| Formula | Space group | Case | Theory | Remark | Surface energy σ [J/m^2] | experimental value |
|---|---|---|---|---|---|---|
| (011̄7) hexagonal perovskite BaLa₄Ti₄O₁₅ surface | - | - | r²SCAN | - | 1.2 | - |
| Pd₂OCl₂ (palladium(II) oxychloride) | I4₁/amd | (110) surface, different surface termination | r²SCAN+rVV10 | may be polar | 1.1 | - |
| (100) Li₂CdGe surface | F4̄3m | - | r²SCAN | - | 0.8 | - |
| (001) WNiB₂ surface | Pmma | spin polarisation off | r²SCAN | - | 2.0 | - |
| NbNiB2 | Pnma | (101) surface, no spin | r²SCAN | - | 3.1 | - |
| (211) bcc niobium surface | - | - | r²SCAN | - | 2.5 | Nb (Im-3m): mean surface energy 2.1 J/m² (high temperature, near melting point) |
| (101̄0) CaTa₄O₁₁ surface | P6₃22 | - | r²SCAN | - | 1.3 | - |
| PrPd2Ag7 | P4/mmm | (100) surface | r²SCAN | - | 1.1 | - |
| PrPd2Si2 | I4/mmm | (103) surface | r²SCAN | - | 1.3 | - |
| (321) Nb₆SnSb surface | Pm3̄ | - | r²SCAN | - | 2.2 | - |
| (221) YRh₃C surface | Pm3̄m | - | r²SCAN | - | 2.0 | - |
| (112̄1) YAgCd surface | P6̄2m | - | GGA-PBEsol | - | 1.1 | - |
| (310) UTc₃C surface | Pm3̄m | - | GGA-PBEsol | - | 2.8 | - |
| KI (potassium iodide) | Fm3̄m | (311) surface | r²SCAN+rVV10 | - | 0.3 | KI (Fm-3m): surface energy 0.139 J/m² ((001) face, extrapolated to 0 K, cleavage or contact angle) |
| (101̄0) SrLa₄Ti₄O₁₅ surface | P3c1 | - | r²SCAN | - | 1.3 | - |
| rock-salt MnTe | Fm-3m | (111) surface | r²SCAN+rVV10 | - | 0.5 | - |